Computed values

We ran transition-state theory on r2SCAN+rVV10 with PBEsol's prefactor on an isolated Mn adatom on Rh(111) under 3% biaxial tensile strain (remark: not checked against measurements; the slab's magnetism may be an artefact) and found that its hopping rate per path in the easiest direction at 25 °C is 1.7e+10 s⁻¹ and its hopping rate per path in the easiest direction at 100 °C is 4.6e+10 s⁻¹.
When the interstitially O-doped asymmetric Σ75 52.2° (3 -4 0)/(2 -11 10) GB of CsCl-type NiAl (number 45 of 141 candidate sites, most stable first, ranked by a machine-learned force field, solute areal density 0.81 nm⁻²) is calculated with PBEsol (remark: not checked against measurements; counted from an added atom in the bulk, though it's lower there on a host's site), the segregation energy from an interstitial site in bulk NiAl (negative if bound) is -0.86 eV.
We ran r²SCAN on a titanium atom occupying an indium lattice site in zinc-blende InP (No. 216) (net charge +1 e) and found that its avg. Bader charge (4 P sites, 2.4 Å from defect center) is -0.98 e and its avg. Bader charge (12 In sites, 4.2 Å from defect center) is 0.82 e.
We ran r2SCAN on r2SCAN+rVV10 geometries on a surface O atom (bonded to 2 Ir, and to Ti of the adsorbate; 0.3 Å above the adsorbate-free surface's top heavy atom) beside reacted TiBr4 (split into Br3Ti (on Ir and O) and Br (on Ir)) on Ir(111)-(2×2)-O (θ = 1/4, fcc sites) (coverage = 0.98/nm2) (remark: other products may be lower) and found that its ground-state Bader charge of O is -0.95 e and its Bader charge on core-ionised O, counting the hole's positive charge is -0.71 e.
We ran r²SCAN on Ia-3 In₂O₃ with 4.8×10²⁰ Pb atoms/cm³ occupying 1.56% of the In positions (neutral dopant in a periodic supercell, site coordinated by 6 O, undoped r2SCAN lattice parameters, site symmetry 2, without SOC) (remark: not checked against measurements; another form is close in energy, and other methods may prefer it) and found that its EF relative to the CB edge (undoped host, equal number of excess electrons, jellium countercharge) is 0.846 eV.
When the recoil ejection of GaCl from the surface of GaN(0001) with 0.75 ML Cl (three per four top-layer Ga atoms) (8.724 eV recoil along the outward surface normal applied to GaCl as a unit, bridging ligands included, 3 Ga-N, 1 Ga-Cl and 1 Cl-Ga surface bonds, Ga 2.12 Å beneath the topmost atom, 1.05 nm² supercell, T = 0 K, single MD trajectory, fragment taken as the kicked atoms with any ligands carried along, less any that detached) is calculated with r2SCAN molecular dynamics (remark: may be off, as the trajectory didn't conserve energy well), the out-of-plane kinetic energy of the departing fragment at 14.48 fs is 7.15 eV, the out-of-plane kinetic energy of the departing fragment at 30.21 fs is 4.52 eV, the out-of-plane kinetic energy of the departing fragment at 49.86 fs is 2.53 eV, the out-of-plane kinetic energy of the departing fragment at 75.12 fs is 1.58 eV, the out-of-plane kinetic energy of the departing fragment at 106 fs is 0.94 eV and the out-of-plane kinetic energy of the departing fragment at 148.1 fs is 0.79 eV.
We ran r²SCAN on ZrSi2 (Cmcm) (C49 structure, axes c < a < b, in shear on (100) along [001], other stresses relaxed) (remark: past the first instability in r2SCAN) and found that its shortest interatomic distance d(Si–Si) at the highest stress for pairs that were neighbours before straining is 2.38 Å, its longest Si–Si bond length at peak stress (bonds as defined in the unstrained crystal) is 3.05 Å, its d_min(Zr–Si) at peak stress (neighbor pairs of the unstrained lattice) is 2.57 Å and its largest separation of initially neighbouring zirconium and silicon atoms at the highest stress reached is 3.16 Å.
We ran ωB97M-V/SMD//B3LYP-D4 with 12 explicit outer waters and a learned potential's vibrations on the aqueous conversion of [Pb(C3H4N2)2(H2O)2]²⁺ (seesaw, singlet, ligand bound by 2 ring N, protonated at ring N ×2) to [Pb(C3H4N2)2(H2O)4]²⁺ (pentagonal pyramidal, singlet, ligand bound by 2 ring N, protonated at ring N ×2) (balanced by liquid water; ligand, in any protonation state: imidazole) (remark: not checked against measurements; unsure by about 10 kJ/mol) and found that its standard-state Gibbs free energy change (25 °C) is 0.0 kJ/mol.
When polar orthorhombic (Pca21) Hf0.5Zr0.5O2 with Zn on 3.12% of the cation sites and W on 3.12% of the cation sites (stress-free, one quasi-random Hf15Zr15ZnWO64 cell, uniform polarization reversal through the tetragonal structure) is calculated with r2SCAN+rVV10 (remark: not checked against measurements; the tetragonal structure is no minimum here, so the path may pass by others), the ΔEsw (switching barrier) is 53.2 meV per formula unit, the ΔE between final and initial polarization states, E_final − E_initial, with dopants kept on their original sites is -0.1 meV per formula unit and the Ps along c (ΔP/2) is 53.1 μC cm⁻².
We ran HSE06 on a Si dangling bond (backed by three Si, a centre of the Pb family) near the interface of SiO2 on Si0.75Ge0.25(110) strained to Si (0.7 Å into the Si0.75Ge0.25 from interface 2, total charge 0, reaction: Si-H + H2O → Si-OH + H2) (remark: one path at one site in one model; the bonds that change differ from those named; the products have a lower arrangement; not checked against measurements) and found that its final-state energy EFS measured from the neutral passivated site and gas-phase H₂O at infinite separation is 0.95 eV.
We ran r²SCAN on a Ga atom (bonded to 4 O; 2.56 Å from the defect) at an O vacancy holding two H (charge 0; as two H on metals; the missing O was bonded to 2 In and 2 Ga; nearest metals Ga at 2.2 Å, In at 2.3 Å, In at 2.4 Å, Ga at 2.5 Å and In at 3.4 Å) in In-Ga-Zn oxide (amorphous, 2:3:1 metal atomic ratio) (remark: not checked against measurements; a learned potential made the glass; with the core hole its sign may differ) and found that its initial-state ΔBE(Ga 1s) vs. the Ga mean in the defect-free film is 0.26 eV and its initial-state Ga 1s core-level shift (CLS) from the same atom's binding energy in the pristine structure is -0.05 eV.
When a-SiO₂ (free OH termination) + 1.4 HCl(ads)/nm² in a rearranged geometry (surface area of 1.45 nm² per cell) is calculated with r2SCAN+rVV10 (remark: a rebuilt layer, which a real surface needn't reach; one patch of a glass that a learned potential made), the mean net atomic charge (Bader) of added H with 1 O neighbors is 0.62 e and the mean length of the H-O bonds formed by added H with O coordination number 1 is 0.964 Å.
When the etch step (*Ge)2GeBr2 + HBr(g) → (*Ge)GeBr3 + *GeH (HBr breaking the Ge-Ge back bond; once the site has reacted with 1 HBr) on (2×1)-reconstructed Ge(100) surface with each dimer atom capped by a single H (simulation cell of 1.28 nm²) is calculated with RPBE//r2SCAN+rVV10 (remark: not checked against measurements), the energy of adsorption before reaction (negative = favourable) is 0.00 eV and the E_rxn (product minus isolated reactants) is 0.05 eV.
We ran HSE06 on an In vacancy close to the interface between Al₂O₃ and the In-terminated InP(001) surface (IF 1, upper cation-terminated (001) InP face against Al₂O₃, depth 0.2 Å in InP, NN: 3 O, 2 P) (remark: one site in one model; the defect moves or rebonds away from this site; includes a wider rearrangement of the stack; this method missed its lab check; includes rebonding) and found that its mass-weighted structural difference between the equilibrium geometries in charge states +3 and +1 is 21.8 amu^½ Å.
When Sn–N bond cleavage in Sn(OH)₃-NHSn(OH)₃ (a cluster model of an oxidized tin nitride surface) by H₃PO₄ in aqueous solution (3 extra explicit H2O, [etchant] = 1 M, incoming ligand coordinates to the metal first) is calculated with PBE0-D3(BJ)/SMD//B3LYP-D4 (remark: this method missed its lab check; the change with temperature is unreliable; rough, as its top isn't a saddle; the metal has fewer neighbors than in many solids, so may react far more easily than its film; the metal may hold too few waters; ωB97M-V's barriers on metals are below measured ones; forms with a further bridge, which can be much lower, were left out), the lg(k/s⁻¹) per bond from Eyring theory at 80 °C and c(etchant) = 1 mol/L is 3.4 and the lg(k/s⁻¹) per bond from Eyring theory at 160 °C and c(etchant) = 1 mol/L is 5.2.
When a Zn atom (neighbours O at 1.91, 1.96, 2.01 and 2.01 Å; nearest metal In at 2.86 Å; 2.46 Å from the defect) at interstitial H (charge +1; as a hydroxyl; nearest metals Zn at 2.4 Å, Zn at 2.5 Å, Zn at 2.6 Å, In at 2.7 Å and Zn at 3.0 Å) in a-InZnO (In:Zn = 1:2) is calculated with r²SCAN (remark: such values missed their lab check; a learned potential made the glass), the ⁶⁷Zn NMR quadrupolar coupling parameter C_Q is -17.2 MHz and the η (EFG) is 0.83.
We ran r²SCAN on substitutional C on the Ga site at the As core of the Lomer edge dislocation in GaAs (No. 216) (Burgers vector 1/2⟨110⟩, line along ⟨110⟩, glide plane (001), core structure: 5/7 ring, one defect per 16.0 Å of line) (remark: the crystal between the cell's cores is strongly sheared) and found that its nearest-neighbour distance of C in the bulk, charge state +1 is 2.11 Å and its Löwdin atomic charge on C in the bulk (q = +1) is -0.46 e.
When a zinc atom occupying an indium lattice site neighboring an interstitial fluorine atom in bixbyite In₂O₃ (most stable configuration of each charge state) is calculated with HSE06 (remark: the supercell may bias an open shell's anisotropy; not checked against measurements), the change in charged-state formation energy at EF = VBM, q = -1, hydrostatic ΔV/V = -1.5% is 68 meV, the change in charged-state formation energy at EF = VBM, q = -1, hydrostatic ΔV/V = +1.5% is -72 meV, the formation energy relative to the unstrained crystal at -2% biaxial strain in the (001) plane, most stable orientation, defect charge -1, Fermi energy at the valence band edge is 10 meV, the formation energy relative to the unstrained crystal at +2% biaxial strain in the (001) plane, most stable orientation, defect charge -1, Fermi energy at the valence band edge is -155 meV, the ΔE_form (-1% strain, uniaxial stress ∥ [110], q = -1, EF at VBM, most stable orientation) is -34 meV and the ΔE_form (+1% strain, uniaxial stress ∥ [110], q = -1, EF at VBM, most stable orientation) is -73 meV.
We ran r²SCAN on a Zn atom (bonded to 4 O; 3.72 Å from the defect) at interstitial H (charge -1; as a hydroxyl; nearest metals Zn at 2.4 Å, In at 2.8 Å, In at 2.9 Å, In at 3.0 Å and In at 3.1 Å) in a-InZnO (In:Zn = 2:1) (remark: not checked against measurements; a learned potential made the glass; metals trap two of the electrons, and in HSE06 such forms are almost never as stable as charge +1; without the cell's charged background, about 0.2 eV higher per unit of positive charge; with the core hole its sign may differ) and found that its initial-state ΔBE(Zn 1s) vs. the Zn mean in the defect-free film is -0.28 eV and its initial-state Zn 1s core-level shift (CLS) from the same atom's binding energy in the pristine structure is 0.18 eV.
We ran ωB97M-V/SMD//B3LYP-D4 on the aqueous cleavage of the Si-H bond of Si(SiH3)3-H (a cluster model of silicon) by F⁻ (6 further explicit waters, etchant at 1 mol/L, associative path) (remark: this method missed its lab check; the change with temperature is unreliable) and found that its Δ‡G at 80 °C (greatest increase from the reactants or any preceding local minimum) is 126.5 kJ/mol and its lg(k/s⁻¹) per bond from Eyring theory at 80 °C and c(etchant) = 1 mol/L is -5.8.
When surface-bound CH₃CH₂CH₃ on aluminum-terminated Ni₂Al₃(10-11) is calculated with optB88-vdW//rev-vdW-DF2 (remark: the same calculation in rev-vdW-DF2 missed its lab check), the ΔE_ads (negative for stable adsorption) is -0.37 eV and the formation energy relative to CH₄(g) and H₂(g) is 0.97 eV.
We ran rev-vdW-DF2 on the reaction Al(N(CH3)2)(Cp)* → Al(Cp)* + N(CH3)2* on Al/Cu-terminated θ-CuAl2(101) (remark: this method puts whole depositions too far uphill) and found that its ΔE_rxn (species adsorbed separately) is 0.03 eV.
When antipolar orthorhombic (Pbca) HfO2 with La on 12.5% of the cation sites and compensating vacancies on 3.12% of the O sites, with the dopants filling adjacent cation planes in turn, normal to the polar phase's b axis (stress-free, Hf28La4O62 cell) is calculated with PBEsol (remark: not checked against measurements), the smallest pseudocubic lattice constant is 5.082 Å, the intermediate pseudocubic lattice parameter is 5.125 Å and the longest pseudocubic lattice constant is 5.255 Å.
When an interstitial aluminum atom in c-BN (net charge +1 e) is calculated with r2SCAN + T-matrix (remark: not checked against measurements; the defect's scattering is probably a little low; a charged defect's resonance can depend on the cell's size), the ν_res, lowest resonant scattering frequency of phonons, sharp or broad, from phase shifts is 5.8 THz.
We ran r2SCAN on HSE06 geometries on a fluorine atom occupying an oxygen lattice site neighboring a lanthanum atom occupying a hafnium lattice site in ordered Hf₀.₅Zr₀.₅O₂ (No. 7) (polar orthorhombic phase, Hf and Zr in alternate (001) planes, charge -1, spin 1/2, on the O site with 1 Hf and 2 Zr at a mean 2.11 Å, about C1 symmetry, nucleus: Hf with 7 O at 2.05 to 2.23 Å, 3.38 Å from the atom with the most spin) (remark: hardly checked against measurements for such a metal; the isotropic part lacks core polarization) and found that its ¹⁷⁷Hf isotropic hyperfine parameter a_iso is 25.6 MHz and its dipolar ¹⁷⁷Hf hyperfine coupling constant T (A∥ = a_iso + 2T) is -0.83 MHz.
We ran r2SCAN+rVV10 on a shorted capacitor of tetragonal (P4mm) PbZr0.5Ti0.5O3 (001) between Rh-ended RhAl(001) electrodes (16 cation planes thick, ending in (Zr,Ti)O2 below and PbO above, ordered alloy, CsCl-type RhAl strained to fit the film, abrupt single-domain model, polarized toward the top interface) (remark: not checked against measurements; the electrode is strained by up to 5.2%) and found that its zero-field polarization Pz of the local structure in the middle of the film is 82.0 μC cm⁻², its dielectric displacement at the film centre is 81.2 μC cm⁻² and its perpendicular strain ε⊥ at the centre of the film, measured from bulk with the same in-plane lattice is -0.2 %.
When the reaction Mo((CH3)3CN)(N(CH3)2)2* → Mo(N(CH3)2)2* + (CH3)3CN* on Mo/Si-terminated tetragonal MoSi2(110) is calculated with optB88-vdW//rev-vdW-DF2 (remark: the same calculation in rev-vdW-DF2 missed its lab check), the transition-state energy relative to the adsorbed reactant is 1.10 eV.
When the aqueous Si(OSiH₃)(OH)₂-OSiH₃ + HF₂⁻ reaction (Si–O cleavage, SiO₂ cluster model) (cluster-continuum, 1 added explicit waters, etchant at 1 M, addition–elimination via an adduct) is calculated with DLPNO-CCSD(T)/CBS//B3LYP-D4 plus ωB97M-V/SMD solvation (remark: this method missed its lab check; the change with temperature is unreliable; with so few waters the barrier may be far off), the lg(k/s⁻¹) per bond from Eyring theory at 80 °C and c(etchant) = 1 mol/L is 5.2.
When an I atom (bonded to Si, and to Zr of the surface) of intact adsorbed SiH2I2 on pristine (-111) facet of m-ZrO₂ (coverage = 0.75/nm2) is calculated with r2SCAN on r2SCAN+rVV10 geometries (remark: partly dissociated, with a bond stretched by over 18%; at best metastable, as a reacted form is lower), the ground-state Bader charge of I is -0.60 e, the Bader charge on core-ionised I, counting the hole's positive charge is 0.09 e and the adsorbate Bader electron gain in the core-hole state (overstates charge transfer) is 0.18.
We ran HSE06 on polar orthorhombic HfO₂ whose cation sites are 6.25% Y and 3.12% Ce, with 1.56% of the O sites vacant to compensate (σ = 0, single SQS configuration, Hf₂₉Y₂CeO₆₃) (remark: not checked against measurements) and found that its average high-frequency dielectric constant ε∞ is 4.40.
We ran r²SCAN on a bismuth atom occupying a magnesium lattice site in MgAl₂O₄ spinel (No. 227) and found that its d_min(Bi–O), q = +3 is 2.00 Å, its magnitude of the Bi displacement from its lattice site for defect charge +3 is 0.01 Å, its d_min(Bi–O), q = 0 is 2.13 Å, its magnitude of the Bi displacement from its lattice site for defect charge 0 is 0.32 Å, its d_min(Bi–O), q = -1 is 2.16 Å and its magnitude of the Bi displacement from its lattice site for defect charge -1 is 0.43 Å.
When 2H-stacked MoS₂ (P63/mmc) in which rhenium substitutes for 3.12% of the molybdenum atoms (impurity density 5.8×10²⁰ cm⁻³) (ordered uncharged dopants in a bulk layered crystal, r2SCAN+rVV10-optimized lattice of the undoped material, spin-orbit effects ignored) is calculated with TASK on r2SCAN+rVV10 geometries (remark: not checked against measurements), the ratio of free-electron concentration to dopant concentration is 1.